First-principles data

Crystal; Symmetry; Theory; Remark; Mixing enthalpy with respect to Pmm2 Ba3SnTe4 and Pmm2 Sr3SnTe4 [meV atom⁻¹]
ordered Ba1.5Sr1.5SnTe4; Pm; PBEsol0; doubtful: it includes the strain energy of another functional's geometry; 14.35